Computed values

DSH run on InGa3TeSe3 (P3m1), Sb_{Se} (site 2 of 3), 1/12 substitution finished: computed largest energy gap near the Fermi level = 0.832 eV, computed HOMO-LUMO gap = 0.000 eV
HSE run on RbNa4I5 (C2/m), (010) surface, 4.6 Å film finished: computed band gap = 4.5 eV
r²SCAN run on Mn-Co-Al compound MnCo3Al4 (P4/mmm), V_{Co} (q = 0) (site 2 of 2), 32-atom supercell (remark: doubtful) finished: density of electronic states g(E) within roughly 0.4 eV on either side of the Fermi level = 0.396 states/eV per atom, spin polarization ratio near the Fermi energy = -9.36 %, M_tot per cell = 8.189 μ_B, largest atomic spin magnetic moment = 2.921 μ_B
r²SCAN run on La6Co2N (C2/m), (010) surface, 7.7 Å film (remark: doubtful: it includes the strain energy of another functional's geometry) finished: surface energy = 0.6 J/m²
HSE06+D3 run on TeSe2 (R-3m), nanosheet, thickness 1 layer finished: E_vac − E_CBM = 4.9 eV
HSE run on indium aluminum gallium nitride (In2AlGa3N6) (Pm) finished: InGa2N3–InAl2N3 mixing energy (Pmn21 endmembers as reference) = -3.024 meV per atom
HSEsol run on indium cobalt antimonide (InCoSb) (F-43m) finished: density of electronic states g(E) within roughly 0.4 eV on either side of the Fermi level = 0.425 states/eV per atom
r²SCAN run on titanium niobium tungsten nitride (TiNbW2N4) (Amm2), C_{N} (next to 2 Nb, 1 Ti and 3 W), 1/12 substitution finished: lattice parameter a = 2.886 Å, cell length b = 5.638 Å, c-axis length = 10.01 Å, average distance from the dopant site to its 6 nearest neighbors = 2.182 Å, volume change per atom = 0.301 %
r²SCAN run on Sr-Pd-Cu-Sn compound Sr2PdCu3Sn4 (P-4m2) finished: density of electronic states g(E) within roughly 0.4 eV on either side of the Fermi level = 0.415 states/eV per atom
GW (G0W0 from r²SCAN) run on silver cadmium gallium telluride (AgCd2GaTe4) (I-42m), In_{Ga}, 1/4 substitution finished: computed largest energy gap near the Fermi level = 1.149 eV, computed HOMO-LUMO gap = 1.149 eV
r²SCAN+rVV10 run on nickel cobalt germanide (NiCo2Ge2) (P-6m2) (remark: not the ground state) finished: ΔHf = -0.1 eV/atom
r²SCAN+SOC run on Pt-Cu-Zn compound Pt2CuZn (R-3m), V_{Zn} (q = 0), 36-atom supercell, referenced to the pure elements (remark: doubtful: it includes the strain energy of another functional's geometry) finished: formation energy E_f = 0.9 eV
HSE run on molybdenum phosphide (Mo8P5) (Pm) finished: density of electronic states g(E) within roughly 0.4 eV on either side of the Fermi level = 0.411 states/eV per atom
rev-vdW-DF2 run on scandium indium aluminum nitride (Sc3In2AlN6) (Amm2), Pb_{In} (site 2 of 2), 8.33% Pb doping finished: computed largest energy gap near the Fermi level = 0.936 eV, computed HOMO-LUMO gap = 0.000 eV
r²SCAN-L run on Sc-Mg-Zn-Ga compound Sc8MgZn3Ga4 (Pm-3m) (remark: doubtful: it includes the strain energy of another functional's geometry) finished: ΔHf = -0.5 eV/atom
PET-OMat-S (machine-learned potential) run on silver copper iodide (AgCu2I4) (I-4), Te_{I}, 1/20 substitution finished: substitution energy E_sub = 1.0 eV
HSE run on W-Rh compound WRh8 (I4/mmm), (100) slab, 8.1 Å thick layer finished: computed band gap = 0.0 eV
OFR2 run on indium gallium nitride (In3Ga2N5) (R3m), S_{N} (site 3 of 5), 20% S doping (remark: doubtful) finished: M_tot per cell = 0.300 μ_B, largest atomic spin magnetic moment = 0.069 μ_B
GGA-PBEsol run on NbWPd2Si2 (P21/m) finished: K0 = 216 GPa
GGA-PBEsol run on La-Al-Sn compound La3Al4Sn2 (C2/m) finished: cell volume per atom = 25 Å³ per atom
r²SCAN run on tin germanide (Sn3Ge5) (Cm), Al_{Sn} (site 3 of 3), 1/12 substitution finished: density of electronic states g(E) within roughly 0.4 eV on either side of the Fermi level = 0.119 states/eV per atom
PET-OMat-S (machine-learned potential) run on VCoPtPd (I-4m2), neutral Co vacancy, 32-atom cell, from the pure elements finished: formation energy E_f = 1.4 eV
TM run on Sr3ZrAl2O9 (P-3m1), neutral O vacancy (next to 1 Al and 1 Zr), 45-atom cell, from the pure elements (remark: doubtful: it includes the strain energy of another functional's geometry) finished: formation energy E_f = 0.6 eV
r²SCAN+rVV10 run on Ir-Co compound IrCo (P-6m2), (11-20) slab, 5.3 Å thick layer finished: net spin moment = 1.4 μ_B/atom
r²SCAN+rVV10 run on Mn-Pd compound Mn2Pd3 (I4/mmm) (remark: not the ground state) finished: density of electronic states g(E) within roughly 0.2 eV on either side of the Fermi level = 0.349 states/eV per atom, spin polarization ratio near the Fermi energy = -34.10 %, largest atomic spin magnetic moment = 4.196 μ_B [lab value: Mn2Pd3 (phase not stated): ordered moment = 4.1 μB (for Mn, neutron diffraction)]
r²SCAN run on Ta-Mo-W-Al compound TaMoWAl (I4/mmm) finished: ρ_calc = 12.49 g/cm^3, mean NN distance = 2.746 Å, lattice parameter a = 4.653 Å, c-axis length = 11.98 Å, mean separation ⟨d⟩ between tantalum and its 14 closest neighbors = 2.944 Å, mean separation ⟨d⟩ between molybdenum and its 14 closest neighbors = 2.956 Å
r²SCAN run on YNi2CuGa4 (R-3m), (10-10) surface, 4.7 Å film (remark: doubtful: the cells may differ in a second way, such as a distortion that only some of them made, so their differences needn't come from the stated change) finished: electron work function = 3.8 eV
r²SCAN+rVV10 run on La6Pt4NiAuIn6 (P-62m) finished: cell volume per atom = 24 Å³ per atom
rev-vdW-DF2 run on niobium rhenium sulfide (NbReS4) (P-1) finished: density of electronic states g(E) within roughly 0.4 eV on either side of the Fermi level = 0.362 states/eV per atom
vdW-DF-C09 run on Pd-Ni-Au-In compound PdNiAuIn2 (P3m1), (11-20) slab, 6.5 Å thick layer finished: electron work function = 4.4 eV
DFT-LDA run on MgBeSnPbP4 (I-4) (remark: doubtful: it includes the strain energy of another functional's geometry) finished: ΔHf = -0.1 eV/atom
r²SCAN+SOC run on Ag-In-Al compound Ag6InAl (R-3) finished: ΔHf = 0.0 eV/atom